Cr2Se3 (space group R-3c)
functional: PBEsol+DMFT
largest lasting magnetic moment of any d shell in the paramagnetic regime: 3.227 μB
largest instantaneous d-shell moment m_inst: 3.454 μB

ordered Mg0.25Hg0.75O (space group No. 63)
functional: MACE-MPA-0 (machine-learned potential)
remark: doubtful: it relaxed to a cell whose proportions differ from the given one's by over 8%
arithmetic mean of the Voigt and Reuss shear moduli: 13.30 GPa
VRH Young's modulus: 37.73 GPa
ν (Hill average): 0.418
longitudinal sound speed in the polycrystalline material: 3.397 km/s
polycrystalline transverse sound velocity: 1.272 km/s
Θ_D (elastic): 165.8 K

Mg3BeO4 (space group No. 8)
functional: r2SCAN meta-GGA
hole effective mass m_h* harmonically averaged over directions: 1.213 m_0

Hf4AlSnC2 (space group P-6m2)
functional: DFT (PBEsol)
cell volume per atom: 17 Å³ per atom